Ca2AgSi (Fm-3m, cubic)
functional: PET-OMAD-S (machine-learned potential)
min. optical phonon freq. at Γ (imag. as negative): 79.43 1/cm

ordered Mg0.4Hg0.2Zn0.4Se (I-4m2, tetragonal)
functional: PET-MAD-S 1.6+D3(BJ) (machine-learned potential)
min. optical phonon freq. at Γ (imag. as negative): 26.88 1/cm

ordered In0.5Al0.5Te (Cm, monoclinic)
functional: rVV10
min. optical phonon freq. at Γ (imag. as negative): 24.96 1/cm

ordered CdS0.4Se0.6 (R3m, rhombohedral)
functional: PBEsol
min. optical phonon freq. at Γ (imag. as negative): 24.81 1/cm

Ba2Bi2O5 (Ima2, orthorhombic), same cell size and shape as Ba2In2O5
functional: PBEsol
min. optical phonon freq. at Γ (imag. as negative): -177.7 1/cm

BaRhSnGe2 (I4mm, tetragonal)
functional: MACE-MPA-0 (machine-learned potential)
min. optical phonon freq. at Γ (imag. as negative): 73.21 1/cm

ordered Mg0.2Zn0.8Se0.4Te0.6 (R3m, rhombohedral), [1-100] axis strained uniaxially by +1%
functional: r2SCAN
min. optical phonon freq. at Γ (imag. as negative): 28.61 1/cm

Na2PbCdCl6 (R3, rhombohedral), [1-100] axis strained uniaxially by +1%
functional: PBEsol
min. optical phonon freq. at Γ (imag. as negative): 59.37 1/cm
ε_∞ (isotropic average): 3.503
orientationally averaged refractive index in the long-wavelength limit: 1.872

SrSnTe2 (R-3m, rhombohedral)
functional: PET-OMat-S (machine-learned potential)
min. optical phonon freq. at Γ (imag. as negative): 54.21 1/cm

Mg2LaZn2 (I4/mmm, tetragonal), biaxially strained by -3% in the (110) plane
functional: HSE06
min. optical phonon freq. at Γ (imag. as negative): 93.46 1/cm

In3GaSe6 (R3), on the lattice of In3GaS6
functional: r2SCAN
min. optical phonon freq. at Γ (imag. as negative): 47.34 1/cm

MoIr2Ga (P4/mmm, tetragonal)
functional: PET-OMat-S (machine-learned potential)
min. optical phonon freq. at Γ (imag. as negative): 95.12 1/cm

Hf2PdIn (P4/mmm)
functional: PBEsol
min. optical phonon freq. at Γ (imag. as negative): 82.68 1/cm
e-ph resistivity at 300 K (I ∥ ab): 31.02 μΩ cm
phonon contribution to the c-axis resistivity at 300 K: 23.91 μΩ cm
total EPC strength λ: 0.470
conduction-electron mean free path at 300 K: 5.059 nm

ordered K2Si0.5Ge0.5P2 (I222, orthorhombic)
functional: SevenNet-0 (machine-learned potential)
min. optical phonon freq. at Γ (imag. as negative): 73.73 1/cm

Rb2KInBr4 (P2/m, monoclinic), [001] axis strained uniaxially by -1%
functional: PBEsol
min. optical phonon freq. at Γ (imag. as negative): 28.50 1/cm
ε_∞ (isotropic average): 3.201
orientationally averaged refractive index in the long-wavelength limit: 1.789

ordered Mg0.4Cd0.2Zn0.4Se (R3m, rhombohedral), biaxially strained by +1.5% in the (0001) plane
functional: r2SCAN
min. optical phonon freq. at Γ (imag. as negative): 32.46 1/cm
ε_∞ (isotropic average): 5.516
orientationally averaged refractive index in the long-wavelength limit: 2.349

InGaAl2Sb2As2 (Cm), +3.6% uniaxial strain along [010], other dimensions held
functional: HSE06
min. optical phonon freq. at Γ (imag. as negative): 47.28 1/cm

Cd2Zn4S3Se3 (P3m1, trigonal), +1% biaxial strain in (10-10), no Poisson relaxation
functional: PBEsol
min. optical phonon freq. at Γ (imag. as negative): 28.02 1/cm

Zr2N2Se (P63/mmc, hexagonal), biaxially strained by +1% in the (0001) plane
functional: PBEsol
min. optical phonon freq. at Γ (imag. as negative): 73.78 1/cm

3R-TaSe2 (R3m), at 4 GPa
functional: rVV10
min. optical phonon freq. at Γ (imag. as negative): 137.1 1/cm

CuAgIn4 (P4/mmm, tetragonal), same cell size and shape as AuAgIn4
functional: r2SCAN
min. optical phonon freq. at Γ (imag. as negative): 57.14 1/cm

Ag2CdSiSeTe3 (Cm, monoclinic)
functional: HSE06
min. optical phonon freq. at Γ (imag. as negative): 32.08 1/cm

LaCoAl5 (P4/mmm, tetragonal), 6 GPa
functional: optB88-vdW
min. optical phonon freq. at Γ (imag. as negative): 119.0 1/cm

CaAgAsO4 (Cmcm, orthorhombic)
functional: r2SCAN
min. optical phonon freq. at Γ (imag. as negative): 36.91 1/cm

MgCd2SeTe2 (Cm, monoclinic), 2 GPa
functional: r2SCAN
min. optical phonon freq. at Γ (imag. as negative): 36.61 1/cm
mean κ_lat (T = 300 K): 3.791 W/(m K)
directionally averaged lattice thermal conductivity at 300 K without isotope scattering: 3.846 W/(m K)

Ge3Pb2C3 (Fmm2, orthorhombic)
functional: MACE-MPA-0 (machine-learned potential)
min. optical phonon freq. at Γ (imag. as negative): 62.44 1/cm

RbK3Na4S4 (I4mm), +1.8% shear strain between [100] and [001]
functional: r2SCAN
min. optical phonon freq. at Γ (imag. as negative): 71.61 1/cm
ε_∞ (isotropic average): 3.260
orientationally averaged refractive index in the long-wavelength limit: 1.805

Mg2GeSe4 (Fd-3m, cubic)
functional: BLYP
min. optical phonon freq. at Γ (imag. as negative): 39.03 1/cm

CaBi2 (Cmcm, orthorhombic)
functional: MACE-MPA-0 (machine-learned potential)
min. optical phonon freq. at Γ (imag. as negative): 15.36 1/cm

LaNiO2 (P4/mmm, tetragonal), biaxially strained by -2% in the (100) plane
functional: PBEsol
min. optical phonon freq. at Γ (imag. as negative): 112.9 1/cm

GeCu2O4 (C2/c)
functional: HSE06
min. optical phonon freq. at Γ (imag. as negative): 117.0 1/cm

ScTiRuFe (F-43m, cubic), same cell size and shape as ScZrRuFe
functional: PBEsol
min. optical phonon freq. at Γ (imag. as negative): 163.0 1/cm